| Formula | Symmetry | Method | Mean distance from As to its 9 nearest neighbours [Å] |
|---|---|---|---|
| Ba₄La₄SbAs₃ | Amm2, orthorhombic | r²SCAN | 3.417 |